First-principles data

r²SCAN+rVV10 with HSE06 band edges predicts that a H_As center in indium(III) arsenide (remark: a charge may not be stable; a lower state may be missing; a further charge may be stable; this method missed its lab check) has a max. stable charge state q of 2 e.
LAK on r²SCAN geometries gives an O atom (bonded to 2 In and 2 Zn; 3.42 Å from the defect) at interstitial H (charge -1; as a hydroxyl; nearest metals In at 2.6 Å, Zn at 2.7 Å, In at 2.8 Å, Zn at 2.8 Å and Zn at 2.9 Å) in amorphous In-Zn mixed oxide with a molar In-to-Zn ratio of 1:2 (remark: such values missed their lab check; a learned potential made the glass; metals trap two of the electrons, and in HSE06 such forms are almost never as stable as charge +1; includes a lasting rearrangement of the glass) a ¹⁷O quadrupolar coupling constant C_Q of 1.91 MHz.
r²SCAN gives a Ga atom (bonded to 4 O; 3.76 Å from the defect) at an O vacancy (charge 0; the missing O was bonded to 3 In; nearest metals In at 1.8 Å, In at 2.2 Å, In at 2.3 Å, In at 2.8 Å and Ga at 3.8 Å) in amorphous In-Ga mixed oxide with a molar In-to-Ga ratio of 3:1 (remark: such values missed their lab check; a learned potential made the glass) a ⁷¹Ga quadrupolar coupling constant C_Q of 20.0 MHz and an EFG asymmetry parameter η of 0.20.
r²SCAN+rVV10 predicts that Si-substituted Pca2₁ HfO2, 6.25% of cation sites (in-plane lattice fixed to the polar phase's (001) plane at -1% biaxial strain, most stable orientation of this phase, one Hf30Si2O64 special quasirandom structure) has an average effective coordination number of Si of 5.5, a mean bond length of silicon atoms of 1.810 Å, an average effective coordination number of Hf of 6.5, a mean bond length of hafnium atoms of 2.112 Å, an average effective coordination number of O of 3.1 and a mean bond length of oxygen atoms of 2.078 Å.
GGA-PBEsol gives the band of the Si-Cl stretch of Cl bonded to Si (mixed with the antisymmetric Si-C stretch of C bonded to four Si; skeletal bend at C bonded to four Si; the higher in wavenumber of 2 such; one mode per cell) at the reacting site after the step SiH2Cl2(g) → SiH2Cl* + Cl* (at the two atoms of one dimer (bare Si and bare C)) on otherwise H-passivated Si(001)-(2×1) surface (cell area 2.4 nm²) (remark: the product may have lower forms) a harmonic vibrational frequency of 584 cm^-1.
r²SCAN on HSE06 geometries predicts that the C_O–V_O complex in monoclinic hafnium dioxide (P2_1/c) (charge -1, spin 1/2, on the O site with 4 Hf at a mean 2.20 Å and the O site with 3 Hf at a mean 2.08 Å, about C1 symmetry, nucleus: Hf with 7 O at 2.05 to 2.26 Å, 3.37 Å from the atom with the most spin) (remark: hardly checked against measurements for such a metal; the orbital term is left out, and may be large; the isotropic part lacks core polarization) has a ¹⁷⁷Hf Fermi contact hyperfine interaction of 19.2 MHz and a dipolar ¹⁷⁷Hf hyperfine coupling constant T (A∥ = a_iso + 2T) of 0.43 MHz.
PBE0-D3(BJ)//ωB97X-D3(BJ) predicts that the gas-phase dissociative ionization e⁻ + AsH2(SMe) → AsH(SMe) + H⁺ + 2 e⁻ (remark: not checked against measurements) has a thermochemical onset at 0 K of 16.37 eV.
rev-vdW-DF2//r²SCAN+rVV10 gives the reaction Al* + 3 F* + NH3(g) → Al vacancy + AlF3(NH3)(g) at a top Al atom (originally bonded to 4 F and 2 O) on amorphous AlOF (in a rebuilt form of the surface, 1.39 nm² cell) (remark: not checked against measurements; one site of one small amorphous model) a net reaction energy per atom removed of 2.97 eV.